First-principles data

When PbCd2SSe2 (P-3m1, no. 164) (under biaxial strain of +3.6% in the (0001) plane) is calculated with PBE0@PBE, the calculated bandgap is 1.44 eV.